DFT results

* Ni$_{2}$RbS$_{3}$ (space group R$\bar{3}$m): r2SCAN+rVV10 energy of formation -0.75 eV/atom
* CeOsZn$_{11}$ (space group C2/m): PBE energy of formation -0.13 eV/atom
* YRh3Tl2 (space group P-3m1): r2SCAN energy of formation -0.38 eV/atom
* Cs4HfS4 (space group P-421c): PBE energy of formation -1.39 eV/atom
* KLaO$_{4}$V (space group P4/nmm): r2SCAN energy of formation -2.97 eV/atom
* CrO$_{9}$Rh$_{2}$Sr$_{3}$ (space group P4/mmm): r2SCAN energy of formation -2.07 eV/atom
* Cs2Na2HfTe4 (space group C222): r2SCAN+rVV10 energy of formation -1.16 eV/atom
* ordered Rb$_{0.5}$K$_{0.5}$BeAs (space group P$\bar{3}$m1): r2SCAN+rVV10 energy of formation -0.52 eV/atom
* MnO$_{4}$Ta (space group I4$_{1}$md): r2SCAN energy of formation -2.67 eV/atom
* Co$_{15}$Mn$_{2}$Y$_{2}$ (space group R$\bar{3}$m): r2SCAN energy of formation -0.11 eV/atom
* Al$_{2}$Rh (space group P4/mmm): r2SCAN energy of formation -0.75 eV/atom
* TaCoCuAl4 (space group P4/mmm): r2SCAN energy of formation -0.35 eV/atom